Task: estimate the r2SCAN on r2SCAN+rVV10 geometries result for a vacuum-separated ZrO₂ (100) slab containing 6 cation planes and constructed from the non-centrosymmetric orthorhombic structure (space group Pca2_1) (polar axis c, 1×2 cell, bare, doped with 1 Ca for Zr and 1 O vacancy per 51 Å² cell, dopants in the outermost cation layer) (remark: not checked against measurements; the doped film is only metastable).
Answer: E_sol per Ca (rocksalt CaO → monoclinic ZrO₂) -0.039 eV per Ca and dopant-induced shift in the vacuum-level step ΔE_vac (dopant side minus far side) -0.70 eV